monoclinic InGaZnO₄ [P2/m], oxygen self-interstitial next to the oxygen self-interstitial, with its cations ordered, net spin 1 μB at charge +1 and 0 μB at charge 0 by HISS (remark: one charge is never the lowest (negative U); the pair isn't bound at some charges; such values missed their lab check) → vertical photoluminescence energy for electron capture at charge +1 0.85 eV, vertical photoionisation energy for hole release from charge state +1 3.20 eV
α-quartz SiO₂, carbon substitutional on oxygen next to an arsenic substitutional on silicon, net spin 1 μB at charge +2 and 0 μB at charge +1 by HISS (remark: it has rearranged away from the named sites; the same atoms are lower as another defect; such values missed their lab check) → vertical photoluminescence energy for electron capture at charge +2 5.84 eV, optical ionization energy (vertical) for electron detrapping from charge +1 8.78 eV, Eem for hole capture at q = +1 (vertical, if radiative) 0.20 eV, vertical photoionisation energy for hole release from charge state +2 3.13 eV
monoclinic HfO₂ [P2₁/c], oxygen-site vacancy next to a silicon substitutional on hafnium, on the O site with 3 Hf neighbours at a mean 2.08 Å, net spin 1 μB at charge +1 and 0 μB at charge 0, in a metastable form at charge 0 by DD-r2SCAN (remark: one charge is never the lowest (negative U); the host also self-traps holes; such values missed their lab check) → Eem for hole capture at q = 0 (vertical, if radiative) 3.62 eV, vertical photoionisation energy for hole release from charge state +1 6.24 eV
zincblende BAs, titanium substitutional on boron, net spin 0 μB at charge +1 and 1 μB at charge 0, in a metastable form at charge +1 by HSE (remark: such energies were too low in their lab check) → vertical photoluminescence energy for electron capture at charge +1 1.49 eV, optical ionization energy (vertical) for electron detrapping from charge 0 1.57 eV, Eem for hole capture at q = 0 (vertical, if radiative) 0.26 eV, vertical photoionisation energy for hole release from charge state +1 0.33 eV
zincblende InP, bismuth substitutional on indium, net spin 0 μB at charge +2 and 1 μB at charge +1 by r²SCAN (remark: such energies were too low in their lab check) → vertical photoluminescence energy for electron capture at charge +2 0.83 eV, vertical photoionisation energy for hole release from charge state +2 0.20 eV
wurtzite AlN [P6₃mc], oxygen interstitial, net spin 1 μB at charge +1 and 0 μB at charge 0 by HSE (remark: the same atoms are lower as another defect; such energies were too low in their lab check) → vertical photoluminescence energy for electron capture at charge +1 3.18 eV, vertical photoionisation energy for hole release from charge state +1 2.42 eV
ordered Hf₀.₅Zr₀.₅O₂ [Pc], oxygen-site vacancy next to a silicon substitutional on hafnium, on the O site with 2 Hf + 1 Zr neighbours at a mean 2.11 Å, net spin 1 μB at charge -1 and 0 μB at charge -2 by r²SCAN (remark: it has rearranged away from the named sites; the host also self-traps holes; such energies were too low in their lab check) → Eem for hole capture at q = -2 (vertical, if radiative) 3.10 eV
diamond (C), hydrogen interstitial next to arsenic on a lattice site, net spin 0 μB at charge +2 and 1 μB at charge +1 by HISS (remark: the pair isn't bound at some charges; such values missed their lab check) → vertical photoluminescence energy for electron capture at charge +2 2.76 eV, optical ionization energy (vertical) for electron detrapping from charge +1 5.62 eV, Eem for hole capture at q = +1 (vertical, if radiative) 0.40 eV, vertical photoionisation energy for hole release from charge state +2 3.26 eV
corundum (Al₂O₃), platinum substitutional on aluminum, net spin 1 μB at charge -2 and 0 μB at charge -3 by HISS (remark: one charge is never the lowest (negative U); such values missed their lab check) → vertical photoluminescence energy for electron capture at charge -2 0.71 eV, optical ionization energy (vertical) for electron detrapping from charge -3 4.14 eV, Eem for hole capture at q = -3 (vertical, if radiative) 5.31 eV, vertical photoionisation energy for hole release from charge state -2 8.73 eV
bixbyite In₂O₃, osmium substitutional on indium, on the In site with 6 O neighbours at a mean 2.19 Å, net spin 2 μB at charge +3 and 3 μB at charge +2, in a metastable form at charge +2 by HISS (remark: the host also self-traps holes; such values missed their lab check) → Eem for hole capture at q = +2 (vertical, if radiative) 0.08 eV, vertical photoionisation energy for hole release from charge state +3 2.48 eV
α-quartz GeO₂ [P3₁21], boron substitutional on germanium, net spin 2 μB at charge +1 and 1 μB at charge 0, in a metastable form at charge +1 by r²SCAN (remark: the same atoms are lower as another defect; one charge would lose its carrier to a band; depends on the cell's size; such energies were too low in their lab check) → vertical photoluminescence energy for electron capture at charge +1 3.94 eV, vertical photoionisation energy for hole release from charge state +1 0.28 eV
β-Si₃N₄, nitrogen-site vacancy next to an aluminum substitutional on silicon, on the N site with 3 Si neighbours at a mean 1.73 Å, net spin 0 μB at charge +2 and 1 μB at charge +1 by HSE (remark: one charge is never the lowest (negative U); such energies were too low in their lab check) → vertical photoluminescence energy for electron capture at charge +2 2.11 eV, vertical photoionisation energy for hole release from charge state +2 3.65 eV
zinc-blende ZnS [F-43m], N on S's site, net spin 1 μB at charge 0 and 0 μB at charge -1 by HISS (remark: such values missed their lab check) → vertical photoluminescence energy for electron capture at charge 0 1.19 eV, vertical photoionisation energy for hole release from charge state 0 2.73 eV
hexagonal La2O3 [P-3m1], Hf on La's site, net spin 1 μB at charge 0 and 0 μB at charge -1, in a metastable form at charge 0 by DD-r2SCAN (remark: one charge is never the lowest (negative U); the host also self-traps holes; such values missed their lab check) → Eem for hole capture at q = -1 (vertical, if radiative) 4.54 eV
wurtzite GaN [P63mc], Mg on Ga's site next to a vacancy of Ga, net spin 0 μB at charge 0 and 1 μB at charge -1, in a metastable form at charge -1 by HISS (remark: such values missed their lab check) → vertical photoluminescence energy for electron capture at charge 0 0.69 eV, optical ionization energy (vertical) for electron detrapping from charge -1 2.96 eV, Eem for hole capture at q = -1 (vertical, if radiative) 1.10 eV, vertical photoionisation energy for hole release from charge state 0 3.37 eV
Si-I, platinum on a lattice site next to arsenic on a lattice site, net spin 1 μB at charge 0 and 2 μB at charge -1 by DD-r2SCAN (remark: the spin is unsure; such values missed their lab check) → vertical photoluminescence energy for electron capture at charge 0 0.06 eV, optical ionization energy (vertical) for electron detrapping from charge -1 0.30 eV, Eem for hole capture at q = -1 (vertical, if radiative) 0.85 eV, vertical photoionisation energy for hole release from charge state 0 1.08 eV